Q: What does GGA-PBEsol give for orthorhombic MoRu2Ni [Imm2]?
A: The E_form is 0.06 eV atom⁻¹.

Q: What does r2SCAN+rVV10 give for trigonal HfPtSe2Te2 [P-3m1]?
A: The lattice parameter a is 3.816 Å and the c lattice constant is 12.11 Å.